Simulation summary

When SrPo4Te3 (P3121) is calculated with r²SCAN+rVV10, the enthalpy of formation is -0.49 eV/atom. We ran r2SCAN on Sr2Sb2O5 (P21/m) and found that its enthalpy of formation is -2.31 eV/atom. We ran HSE06 on Ba3GeO4 (Pmn21) and found that its enthalpy of formation is -2.28 eV/atom. We ran r2SCAN on Cu6MnTaS8 (P-4m2) and found that its enthalpy of formation is -0.60 eV/atom. We ran r2SCAN on ordered CaSn0.5Ge0.5O3 (R3) and found that its enthalpy of formation is -2.46 eV/atom. When CaHf3B8 (P6/mmm) is calculated with r2SCAN, the enthalpy of formation is -0.83 eV/atom. When Al5C3O (P63mc) is calculated with r2SCAN, the enthalpy of formation is -0.52 eV/atom. We ran r2SCAN on Al6TeO12 (R-3) and found that its enthalpy of formation is -2.82 eV/atom. When Sr8MnGe (P4/nmm) is calculated with r2SCAN, the enthalpy of formation is -0.18 eV/atom. We ran r²SCAN+U on potassium cuprate(III) (Pmmm) and found that its enthalpy of formation is -1.11 eV/atom. When Cs2LiTaO4 (Pca21) is calculated with PBE0, the enthalpy of formation is -2.35 eV/atom. In experiments on SiP (Cmc21), the formation enthalpy is -61.9 kJ/mol (298 K). When silicon monophosphide (C2/m) is calculated with HSE06, the enthalpy of formation is -0.14 eV/atom.